anatase TiO2/SnO2 (001) superlattice, 2 and 2 cation planes in turn, stress-free, space group Pmma, the ideal anatase cell's axes a ≤ b, single domain at 0 K and fixed strain / r2SCAN+rVV10 with PBEsol's Born charges and ε∞ (remark: this method missed its lab check) / mean static dielectric constant ε_0 50.7 / static k value (out of plane) 13.6 / static dielectric constant along a 64.8 / static κ along the b axis 73.8 / static permittivity ε_c 13.6
vacancy-compensated Y-doped Pca2₁ Hf0.5Zr0.5O2, Y on 6.25% of cation sites and vacancies on 1.56% of O sites, (111) growth plane, -3% biaxial strain, disorder represented by a single quasi-random Hf15Zr15Y2O63 supercell / LDA (remark: not checked against measurements) / mean static relative permittivity at constant strain 24.0 / out-of-plane static dielectric constant at fixed strain 23.7 / mean high-frequency relative permittivity 5.26 / ε_a at fixed strain (static, long axis) 19.3 / ε_22^S (static) 23.6 / ε_33^S (static, polar axis c) 28.9
polar orthorhombic Hf0.5Zr0.5O2 containing Si on 6.25% of cation sites and uncompensated V_O on 3.12% of O sites, fully relaxed, single Hf15Zr15Si2O62 SQS / r2SCAN (remark: not checked against measurements; the polar phase is strongly distorted) / mean static relative permittivity at constant strain 27.2 / mean high-frequency relative permittivity 5.06 / ε_a at fixed strain (static, long axis) 19.6 / ε_22^S (static) 29.3 / ε_33^S (static, polar axis c) 32.9
SrTiO3-based perovskite alloy with 2 La on the Sr sublattice and 2 Sc on the Ti sublattice per 8 formula units, one quasi-random cell, stress-free, space group Cc, pseudocubic axes a ≤ b ≤ c, single domain at 0 K and fixed strain / LDA (remark: the same calculation in r2SCAN+rVV10 missed its lab check; the cell is polar, so this may be a frozen ferroelectric's response; its symmetry isn't settled; omits the quantum motion that keeps real SrTiO3 non-polar) / mean static dielectric constant ε_0 86.4 / static dielectric constant along a 80.3 / static κ along the b axis 80.3 / static permittivity ε_c 98.5
(Al,Ge):ZrO2, tetragonal P42/nmc, 6.25% Al plus 3.12% Ge cation-site substitution with compensating vacancies on 1.56% of O sites, fully relaxed, single Zr29Al2GeO63 SQS / HSE06 (remark: the same calculation in r2SCAN+rVV10 missed its lab check; the tetragonal cell is distorted, and is tetragonal only on average) / mean static relative permittivity at constant strain 33.7 / lowest principal static dielectric constant at constant strain 20.3 / middle principal static relative permittivity at fixed strain 37.6 / largest principal static relative permittivity ε^S 43.4
polar orthorhombic (Pca21) HfO2 with Al on 6.25% of the cation sites and compensating vacancies on 1.56% of the O sites, (111) film at -1% biaxial strain, one quasi-random Hf30Al2O63 cell / LDA (remark: not checked against measurements) / mean static relative permittivity at constant strain 23.0 / out-of-plane static dielectric constant at fixed strain 24.9 / mean high-frequency relative permittivity 5.06 / ε_a at fixed strain (static, long axis) 18.9 / ε_22^S (static) 23.2 / ε_33^S (static, polar axis c) 26.9
Gd-doped monoclinic HfO2 (P21/c) with Gd on 12.5% of cation sites and charge-compensating vacancies on 3.12% of O sites, fully relaxed, single Hf28Gd4O62 SQS / LDA / mean static relative permittivity at constant strain 17.4 / lowest principal static dielectric constant at constant strain 14.9 / middle principal static relative permittivity at fixed strain 17.8 / largest principal static relative permittivity ε^S 19.4
P42/nmc-phase HfO2 whose cation sites are 6.25% In and whose O sites are 1.56% vacant, the vacancies compensating the dopant, fully relaxed, single Hf30In2O63 SQS / PBEsol (remark: the same calculation in r2SCAN+rVV10 missed its lab check; the tetragonal cell is distorted, and is tetragonal only on average) / mean static relative permittivity at constant strain 31.2 / lowest principal static dielectric constant at constant strain 20.2 / middle principal static relative permittivity at fixed strain 35.4 / largest principal static relative permittivity ε^S 38.1
P21/c ZrO2 with 6.25% of the cations replaced by In and 6.25% by Nb, fully relaxed, single Zr28In2Nb2O64 SQS / LDA / mean static relative permittivity at constant strain 20.2 / lowest principal static dielectric constant at constant strain 16.3 / middle principal static relative permittivity at fixed strain 21.3 / largest principal static relative permittivity ε^S 23.1
(Al, Cl) co-doped rutile TiO2 with 2 Al replacing Ti and 2 Cl replacing O in 8 formula units, clamped single-domain crystal at 0 K, lowest-energy atomic arrangement found, optimized at zero stress, space group Cm, referred to ideal rutile axes a ≤ b / r2SCAN+rVV10 with PBEsol's Born charges and ε∞ (remark: this method missed its lab check; the cell is polar, so this may be a frozen ferroelectric's response; undoped rutile TiO2 comes out much too soft) / mean static dielectric constant ε_0 31.5 / static dielectric constant along a 25.9 / static κ along the b axis 25.9 / static permittivity ε_c 42.9
rutile TiO2 with 2 Y for Ti and 1 O vacancy in 8 formula units, lowest arrangement found, (001) film at -2% biaxial strain, space group Imm2, the ideal rutile cell's axes a ≤ b, single domain at 0 K and fixed strain / r2SCAN+rVV10 with PBEsol's Born charges and ε∞ (remark: this method missed its lab check; undoped rutile TiO2 comes out much too soft) / mean static dielectric constant ε_0 43.3 / out-of-plane static dielectric constant 55.1 / static dielectric constant along a 37.5 / static κ along the b axis 37.5 / static permittivity ε_c 55.1
polar orthorhombic (Pca21) Hf0.75Zr0.25O2 with uncompensated vacancies on 6.25% of the O sites, stress-free, one quasi-random Hf24Zr8O60 cell / r2SCAN+rVV10 (remark: not checked against measurements) / mean static relative permittivity at constant strain 22.9 / mean high-frequency relative permittivity 5.79 / ε_a at fixed strain (static, long axis) 20.1 / ε_22^S (static) 24.6 / ε_33^S (static, polar axis c) 24.0
perovskite SrTiO3 with 1 Zr for Ti in 4 formula units, (111) film at 0% biaxial strain, space group P1, pseudocubic axes a ≤ b ≤ c, single domain at 0 K and fixed strain / LDA (remark: the same calculation in r2SCAN+rVV10 missed its lab check; a very soft mode makes the permittivity uncertain normal to the film; for one orientation of the dopants; the cell is polar, so this may be a frozen ferroelectric's response; omits the quantum motion that keeps real SrTiO3 non-polar) / mean static dielectric constant ε_0 129 / out-of-plane static dielectric constant 124 / static dielectric constant along a 178 / static κ along the b axis 153 / static permittivity ε_c 56.5
anatase TiO2/HfO2 (001) superlattice, 3 and 1 cation planes in turn, stress-free, space group C2, the ideal anatase cell's axes a ≤ b, single domain at 0 K and fixed strain / PBEsol (remark: the same calculation in r2SCAN+rVV10 missed its lab check; functionals disagree on whether it's polar; the cell is polar, so this may be a frozen ferroelectric's response) / mean static dielectric constant ε_0 52.9 / static k value (out of plane) 23.6 / static dielectric constant along a 67.5 / static κ along the b axis 67.5 / static permittivity ε_c 23.6
Al-doped rutile TiO2 with 2 Al replacing Ti and 1 O vacancy per 24 formula units, lowest arrangement found, stress-free, space group Amm2, the ideal rutile cell's axes a ≤ b, single domain at 0 K and fixed strain / r2SCAN+rVV10 with PBEsol's Born charges and ε∞ (remark: this method missed its lab check; functionals disagree over twofold along one direction; functionals disagree on whether it's polar; the cell is polar, so this may be a frozen ferroelectric's response; undoped rutile TiO2 comes out much too soft) / mean static dielectric constant ε_0 219 / static dielectric constant along a 128 / static κ along the b axis 128 / static permittivity ε_c 399
rutile-type TiO2 with 1 substitutional Zn on the Ti sublattice and 2 interstitial H per 8-formula-unit cell, clamped single-domain crystal at 0 K, lowest-energy atomic arrangement found, optimized at zero stress, space group Cm, referred to ideal rutile axes a ≤ b / r2SCAN+rVV10 with PBEsol's Born charges and ε∞ (remark: this method missed its lab check; undoped rutile TiO2 comes out much too soft) / mean static dielectric constant ε_0 58.5 / static dielectric constant along a 44.2 / static κ along the b axis 43.4 / static permittivity ε_c 87.9